Simulation summary

crystal; space group; case; method; γ_surf [J m⁻²]
Ge4C; C2/m; (110) surface, 7.2 Å film; DFT-r2SCAN; 1.1